Calculated properties

We ran r2SCAN on the (001) surface of Mn3O5(OH) [Pnma] and found that its surface energy is 0.82 J/m2.
We ran HSE06 on CaSc₂O₄ (calcium scandate) [No. 62] and found that its lattice thermal conductivity in its best direction at 300 K by the Boltzmann equation in HSE06 is 11.02 W/(m K).